{"compound": "BaSr3S4", "space_group": "P4/mmm", "system": "(110) surface, 9.1 Å film", "method": "HSE06", "computed energy band gap [eV]": 3.36}
{"compound": "Ag3CsSe2", "space_group": "No. 12", "system": "(100) surface plane, film thickness 22.8 Å", "method": "HSE06", "ionization potential [eV]": 4.21}
{"compound": "BaO6RuV", "space_group": "No. 149", "method": "HSE06", "remark": "not the ground state", "formation energy per atom [eV/atom]": -2.02}
{"compound": "Al5NiY", "space_group": "No. 123", "system": "Hf-on-Y substitution, 1 out of 4", "method": "optB88-vdW", "remark": "doubtful: it includes the strain energy of another functional's geometry", "ΔE_sub [eV]": 0.41}